DFT results

According to PBEsol+DMFT, monoclinic VSi4C4Sn (Cm, monoclinic) (same cell size and shape as PbSi4C4Sn) has a maximum long-time d-shell magnetic moment in the paramagnetic phase of 1.020 μ_B and a maximum equal-time d-shell moment of 2.024 μ_B.
According to LDA, a sheet of MoTaS2Se2 (remark: doubtful) has a work function of 6.07 eV.
According to GGA-PBEsol, Pb4HgSeTe4 (I4/mmm) has a second-order elastic constant C44 of 10.99 GPa, a Voigt-Reuss-Hill Poisson ratio ν_VRH of 0.281, a longitudinal acoustic velocity (polycrystalline average) of 2.901 km s⁻¹, an isotropic aggregate V_S of 1.602 km s⁻¹ and a Debye temperature Θ_D from the average sound velocity of 168.0 K.
At the MS-PBEl level, Ba2MgS2Br2 (I4/mmm) shows an E_f of -2.04 eV atom⁻¹.
At the r²SCAN level, tetragonal ReTa2 (I4/mmm, tetragonal) shows a density of 18.11 g/cm³, a mean NN distance of 2.755 Å, a length of lattice vector a of 3.198 Å, a lattice parameter c of 9.826 Å and an average distance from the Re site to its 8 nearest neighbors of 2.755 Å.
According to rev-vdW-DF2, rhombohedral Ga2SeTe2 (R3m, rhombohedral) has an E_f of -0.23 eV atom⁻¹.
According to GGA-PBEsol, cubic CrV4Ti (F-43m, cubic) (same cell size and shape as TiV4W) has a mean NN distance of 2.595 Å and an average distance from the Cr site to its 16 nearest neighbors of 2.914 Å.
According to r²SCAN, hexagonal Cu5Hg (P-62m, hexagonal) has an electronic density of states near the Fermi level (within about 0.2 eV) of 0.275 states/eV per atom.
According to r²SCAN, Na2InGaSe4 (I-4) has a conduction-band effective mass of 0.24 mₑ.
According to LDA, triclinic BaLiSbICl5 (P1, triclinic) (remark: doubtful) has a reciprocal of the direction-averaged inverse hole effective mass of 1.715 mₑ.
According to optB88-vdW, rhombohedral BiInCs2I6 (R3, rhombohedral) has a conduction-band effective mass of 0.13 mₑ.
At the GGA-PBEsol level, rhombohedral Be2BaNa2F8 (R-3m, rhombohedral) shows an E_f of -3.24 eV atom⁻¹.